At the DFT (PBEsol) level, Y4SO5 (space group P21212) shows a volume per atom of 15.3 Å^3/atom. According to PBE+D3(BJ), BiSb$_{3}$Se$_{3}$Te$_{3}$ (space group Cm) has an a-axis lattice constant of 19.58 angstrom, a unit-cell parameter b of 4.182 angstrom, a cell parameter along the c axis of 7.233 angstrom, a density of 6.751 g/cc, a nearest-neighbor distance averaged over all atoms of 2.887 angstrom and an angle between the a and c axes of the conventional cell of 97.41 degrees. According to PBE+D3(BJ), a neutral Sn-on-Au antisite in AuCu3Sn4 (space group C2) (32-atom cell) has an electronic density of states near the Fermi level (within about 0.4 eV) of 0.339 states/eV per atom. At the DFT (PBEsol) level, Zr substituting for Y in tetragonal YOCl (space group P4/nmm) (1 in 8) shows a total spin magnetic moment of the cell of 1 Bohr magnetons and a largest on-site spin moment of 0.959 Bohr magnetons. According to LAK, the neutral Co vacancy ($\mathrm{V_{Co}}$) in B2 AlCo (space group Pm$\bar{3}$m) (32 atoms per supercell) has an electronic density of states near the Fermi level (within about 0.4 eV) of 0.317 states/eV per atom. At the AM05 level, Y incorporated on the Ca sublattice ($\mathrm{Y_{Ca}}$) in CaCsH$_{3}$ (space group R$\bar{3}$m) ((111) biaxial strain ε$_{∥}$ = -1% (ordered-cell indexing), 1 of 7 sublattice sites) (remark: doubtful: it includes the strain energy of another functional's geometry) shows a substitution energy of 0.86 eV. At the MACE-MPA-0+D3(BJ) (machine-learned potential) level, Sb incorporated on the Se sublattice ($\mathrm{Sb_{Se}}$) in a sheet of ordered AlTe$_{0.5}$Se$_{0.5}$ (1 out of 9) shows a substitution energy of 1.60 eV. According to HSEsol, the zinc-blende InSb(110) surface (space group F$\bar{4}$3m) (film 9.4 angstroms in thickness) has a valence band maximum below the vacuum level of 5.02 eV. When the (110) surface of InSb (F-43m) is measured, the ionisation energy is 4.77 eV (single crystal, (110) face, photoelectric threshold). At the DFT (LDA) level, the Ta$_{2}$Zr(100) surface (space group I4/mmm) (film 8.4 angstroms in thickness) (remark: doubtful: it includes the strain energy of another functional's geometry) shows a surface energy σ of 2.36 J m⁻². According to PBE+D3(BJ), a two-dimensional structure of Pt$_{3}$VSe$_{8}$ (space group P$\bar{3}$m1) (1-layer slab) has an electronic density of states near the Fermi level (within about 0.2 eV) of 0.334 states/eV per atom, a spin polarisation in the vicinity of the Fermi level of 78.68 % and a largest on-site spin moment of 1.220 Bohr magnetons. According to LAK, S incorporated on the P sublattice ($\mathrm{S_{P}}$) in B$_{6}$P (space group R$\bar{3}$m) (1 out of 4) has a total spin magnetic moment of the cell of 1 Bohr magnetons and a largest on-site spin moment of 0.368 Bohr magnetons. According to DFT (r2SCAN), ordered Sn$_{0.5}$Ge$_{0.5}$Te (space group Cm) has an a-axis lattice constant of 7.882 angstrom, a unit-cell parameter b of 4.335 angstrom, a cell parameter along the c axis of 7.524 angstrom, a density of 6.092 g/cc, a nearest-neighbor distance averaged over all atoms of 2.880 angstrom and an angle between the a and c axes of the conventional cell of 108.7 degrees. According to PET-MAD-S 1.6+D3(BJ) (machine-learned potential), ordered Ba$_{0.25}$Sr$_{0.75}$F$_{2}$ (space group Pm$\bar{3}$m) has an enthalpy of formation of -4.29 eV/atom. At the DFT (LDA) level, KCsGeF$_{6}$ (space group P3m1) (remark: doubtful: it relaxed to a cell whose proportions differ from the given one's by over 8%) shows an enthalpy of mixing ΔH$_{mix}$ from the P$\bar{3}$ end members K$_{2}$GeF$_{6}$ and Cs$_{2}$GeF$_{6}$ of 23.77 meV/atom. According to DFT (PBEsol), Mo incorporated on the Ti sublattice ($\mathrm{Mo_{Ti}}$) in ordered Zr$_{0.5}$Ti$_{0.5}$N (space group R$\bar{3}$m) (1 out of 7) has an electronic density of states near the Fermi level (within about 0.4 eV) of 0.400 states/eV per atom. According to optB88-vdW, Bi incorporated on the Mo sublattice ($\mathrm{Bi_{Mo}}$) (next to 6 Te) in ordered MoSe$_{0.5}$Te$_{1.5}$ (space group P3m1) (1-in-8 doping, with -2.25% equibiaxial strain parallel to (0001)) (remark: doubtful) has a total spin magnetic moment of the cell of 0.248 Bohr magnetons and a largest on-site spin moment of 0.060 Bohr magnetons. At the DFT (PBE) level, the (11-20) surface of Si2CGe (space group R3m) (3.4 Å film) shows a nearest-neighbor distance averaged over all atoms of 1.944 angstrom, an extent of the slab's atomic coordinates along the surface normal of 2.959 angstrom and a min. internuclear distance of 1.783 angstrom. According to revPBE, Zn$_{3}$Hg$_{2}$CdSe$_{3}$Te$_{3}$ (space group P31m) has a θ$_{D}$ from elastic constants of 163.9 K. At the r2SCAN+rVV10 level, a two-dimensional structure of BiSbTe$_{3}$ (space group R3m) (2 ML) (remark: doubtful) shows a valence band maximum below the vacuum level of 5.15 eV. According to DFT (LDA), the tetragonal MoB(110) surface (film 5.5 angstroms in thickness) has a work function φ of 5.03 eV. According to vdW-DF, SnCuO$_{2}$ (space group P4mm) (remark: doubtful: it includes the strain energy of another functional's geometry) has an enthalpy of formation of -0.87 eV/atom. At the RPBE level, the (001) surface of GeSiO4 (space group C2) (12.7 Å film) shows a valence band maximum below the vacuum level of 7.72 eV. At the DFT (PBEsol) level, the WAs$_{2}$(100) surface (space group C2/m) (film 12.0 angstroms in thickness) shows a work function φ of 4.67 eV. At the HSE03 level, a neutral Si vacancy in diamond cubic Si (space group Fd-3m) (54-atom cell) shows a largest on-site spin moment of 0.147 Bohr magnetons. According to PET-MAD-S 1.6 (machine-learned potential), the AgLiF$_{2}$(100) surface (space group Pmn2$_{1}$) (film 6.3 angstroms in thickness) has a surface energy σ of 0.44 J m⁻². According to DFT (PBE), TiRu2Cu (space group P4/mmm) (remark: doubtful: it includes the strain energy of another functional's geometry) has an enthalpy of formation of -0.12 eV/atom. At the DFT (r2SCAN) level, MgCdAl2In2S8 (space group Imm2) shows an average nearest-neighbor distance around Al (CN = 6) of 2.457 angstrom. According to HSE06@PBE, the BiSeCl(001) surface (space group Pnma) (film 7.5 angstroms in thickness) has a valence band maximum below the vacuum level of 6.40 eV. At the MACE-MPA-0 (machine-learned potential) level, Pt$_{2}$RuPd$_{3}$Si$_{3}$ (space group Amm2) shows a bulk modulus K of 193 GPa. At the DFT (PBE) level, the alpha-PbO2-type GeO$_{2}$(001) surface (film 9.7 angstroms in thickness) shows an E$_{vac}$ − E$_{CBM}$ of 5.29 eV. At the DFT (PBEsol) level, Ga$_{2}$In$_{2}$As$_{3}$N (space group Fmm2) shows a volume per atom of 21.7 Å^3/atom. At the DFT (PBE) level, BaNbMnAs2 (space group I-4m2) shows a total magnetic moment per atom of 0.43 μ_B/atom.